Computed values

With PBEsol, we obtain for Mg2AsP7 [P1, no. 1] (+2% isotropic strain within the (001) plane) (remark: without LO-TO splitting) a highest Γ-point phonon frequency of 463 cm⁻¹.